{"formula": "SnGe", "sg": "F-43m", "case": "In substituting for Sn, 6.25% In", "xc": "r²SCAN", "unit-cell parameter a [Å]": 6.126, "mean dopant–neighbour distance over the 4 closest atoms [Å]": 2.632, "relative change in mean atomic volume [%]": -0.068}